amorphous Al2O3 with 7.2 OH per 100 Å² of surface, full inhibitor layer of 1-hexyne (bound by BuCCH + H* → C6H11*), grafting density 3.6 molecules/nm², 1.11 nm² simulation cell by ωB97M-V//r²SCAN+rVV10 (remark: r2SCAN+rVV10 missed its lab check on layers' densities and losses; one patch of a glass that a learned potential made; sensitive to the site; the slab has a lower form; this layer may not form) => average reaction energy per molecule -1.86 eV, reaction energy for re-adsorption of the most weakly bound molecule -1.75 eV
Sn(NMe2)4 adsorbed on bare RuAl(110), coverage 1.00 per nm², reacted: split into SnC6H18N3 (on Al and Ru) and C2H6N (on Al and Ru), 1 Sn-N bond opened by rev-vdW-DF2 (remark: the same calculation in r2SCAN+rVV10 missed its lab check; other products may be lower) => reactive adsorption energy from the gas (negative if exothermic) -3.95 eV
the aqueous equilibrium [Ni(H2O)6]²⁺ + CHN4⁻ ⇌ [Ni(CHN4)(H2O)5]⁺ + H2O, ligand, in any protonation state: tetrazolate by PBE0-D3(BJ)/SMD//B3LYP-D4 with no outer waters (remark: the same calculation in ωB97M-V/SMD missed its lab check; the method's mean absolute error on like measurements is 8.8 log units) => binding constant expressed as log10 K at 25 °C 8.1
N on O's site in amorphous In-Ga-Zn oxide (In:Ga:Zn = 1:1:4), at an O site originally bonded to Zn at 1.87 Å, Zn at 1.92 Å, Zn at 1.93 Å, In at 2.24 Å by HISS (remark: a learned potential made the glass; not checked against measurements, and a related check on crystals missed; one site in one model) => transition level (+/-) below Ec 1.01 eV, transition level (+/-) above Ev 2.20 eV
2H-MoS2 (P63/mmc), Cl on S's site next to interstitial H, 2H polytype, at the measured lattice, charge 0, Cs symmetry, local vibrational mode: the 2nd highest of 5, a bend or wag of H across its bonds to Mo and Cl by r2SCAN meta-GGA => change in harmonic wavenumber upon deuteration at the defect's H site -198.5 cm^-1, ratio of harmonic wavenumbers before and after replacing the H atom in the defect with deuterium 1.368
O(2×1)/Mo(110) (θ = 0.50 ML, threefold hollow), reaction AlMe3 → AlMe2* + Me* (dissociative adsorption), lateral cell area of 1.12 nm² by rev-vdW-DF2//r²SCAN+rVV10 (remark: not checked against measurements) => adsorption energy before reaction (negative if bound) -1.25 eV, energy of the product relative to the separated reactants -2.36 eV
gaseous ReS3, name: rhenium trisulfide by ωB97M-V without VV10//ωB97X-D3(BJ) (remark: not checked against measurements) => rotationally averaged electronic polarisability in the static limit 15.8 Å³
free pair of neutral niobium and cadmium atoms, energies in the center-of-mass system, classical scattering by the repulsive branch of the lowest state identified by scalar-relativistic LDA (remark: not checked against measurements) => diffusion cross section at 100 eV 5.01 Å², diffusion cross section at 300 eV 3.17 Å², diffusion cross section at 1000 eV 1.82 Å², diffusion cross section at 3000 eV 0.979 Å²
free pair of neutral argon and antimony atoms, lowest electronic state identified by scalar-relativistic r²SCAN => highest occupied one-electron energy level at an internuclear separation of 0.25 Å -2.07 eV, highest occupied one-electron energy level at an internuclear separation of 0.3 Å -2.30 eV, highest occupied one-electron energy level at an internuclear separation of 0.35 Å -2.53 eV, highest occupied one-electron energy level at an internuclear separation of 0.4 Å -2.32 eV, highest occupied one-electron energy level at an internuclear separation of 0.45 Å -2.14 eV, highest occupied one-electron energy level at an internuclear separation of 0.5 Å -3.15 eV
the gas-phase dissociation InCl(NMe3) → InCl + NMe3 by r²SCAN-D4//ωB97X-D3(BJ) (remark: not checked against measurements) => bond dissociation energy D_0 0.62 eV
hafnium(IV) oxide (HfO2) (#29), V_O-V_O complex, charge -1, spin 1/2, on the O site with 4 Hf at a mean 2.18 Å and the O site with 4 Hf at a mean 2.18 Å, about C1 symmetry, nucleus: Hf with 6 O at 2.04 to 2.23 Å, 3.84 Å from the atom with the most spin by r²SCAN on HSE06 geometries (remark: hardly checked against measurements for such a metal; this charge is never the stable one; the electron may be partly the host's own; the orbital term is left out, and may be large; the isotropic part lacks core polarization) => Hf-177 isotropic HFCC 69.1 MHz, axial hyperfine constant b of hafnium-177 with A∥ = a + 2b 5.36 MHz
amorphous indium gallium oxide with an atomic In:Ga ratio of 1:2, O atom (bonded to 2 In and 1 Ga at 1.88 to 2.33 Å), quenched, defect-free, sample ID 2 by LAK on r²SCAN geometries (remark: such values missed their lab check; a learned potential made the glass; the sign means little, as η is near 1) => oxygen-17 quadrupolar coupling C_Q 4.51 MHz
InGaZnO4 (amorphous, low density, 4.75 g/cm³), H atom (of a hydroxyl; nearest O at 0.975 and 2.32 Å; its O has Zn at 2.08 Å (which has 4 O), In at 2.20 Å (5 O), In at 2.21 Å (6 O)) at interstitial H (charge -1; as a hydroxyl; nearest metals In at 2.5 Å, Zn at 2.5 Å, In at 2.8 Å, Ga at 2.9 Å and In at 3.0 Å) by HSE06 on r²SCAN geometries (remark: such values missed their lab check, which had only other elements; a learned potential made the glass; metals trap two of the electrons, and in HSE06 such forms are almost never as stable as charge +1) => ²H QCC (C_Q) 0.271 MHz, electric field gradient asymmetry parameter 0.03
gas-phase reaction YCp3(CO) → YCp3 + CO by a collision-limit estimate on CCSD(T)//PBE0-D3(BJ) (remark: not checked against measurements; at the collision or kT/h limit) => maximum possible log10 k∞ at 300 °C, k∞ in s⁻¹ 13.1, maximum possible log10 k∞ at 400 °C, k∞ in s⁻¹ 13.1
Si-terminated tetragonal WSi2(112) with one W atom 5.1 Å below the surface replaced by Sn by rev-vdW-DF2 => signed vertical distance of Sn above the clean slab's top atoms -4.95 Å, Δr(Sn) relative to the lattice site 0.16 Å, r(Sn–nearest Si) 2.73 Å, r(Sn–nearest W) 3.11 Å, Bader net atomic charge Q(Sn) 0.36 e, max. host atom displacement 0.34 Å
an isolated pair of neutral Pt and Pb atoms, lowest electronic state found, classical scattering by the repulsive part of the potential, by centre-of-mass energy by scalar-relativistic ωB97M-V (remark: not checked against measurements) => diffusion cross section at 100 eV 6.12 Å², diffusion cross section at 300 eV 4.09 Å², diffusion cross section at 1000 eV 2.41 Å², diffusion cross section at 3000 eV 1.39 Å²